Computed values

We ran r2SCAN+rVV10 on the reaction Si-F + H2 → Si-H + HF of one molecule with one Si-F bond in fluorine-doped silicate glass (SiOF) with 7 at% F (Si36F8O68 supercell) (at one 1.58 Å bond picked as typical, with the attacked Si bonded to F at 1.58, O at 1.60, O at 1.61 and O at 1.61 Å, and the leaving F to 1 Si, with the molecule beside it, before it reacts) (remark: the glass is a bond-switching model) and found that its leaving-group distance d(Si–F_lg) at the attacked Si is 1.58 angstrom, its Si···H separation of the attacked centre and the guest molecule's attacking atom is 3.62 angstrom, its distance between the attacking H of the molecule and the transferred H is 0.75 angstrom and its interatomic distance between the departing F and the migrating H is 3.10 angstrom.